DFT results

Compound	Case	Theory	Remark	Result
K at an Mo site in a-MoN	mean over sites	RPBE on r2SCAN geometries	not checked against measurements; a learned potential made the glass; only 1 site gave a value; sites were chosen for an easy hop of the host's atom	binding energy of the solute–V_Mo pair at neighbouring sites (positive = bound) 1.75 eV
Pt at an Mo site in a-MoN	mean over sites	RPBE on r2SCAN geometries	not checked against measurements; a learned potential made the glass; only 1 site gave a value; sites were chosen for an easy hop of the host's atom	binding energy of the solute–V_Mo pair at neighbouring sites (positive = bound) 0.93 eV; excess activation energy of vacancy-mediated hopping over Mo's own (hop barrier difference less vacancy binding) -1.81 eV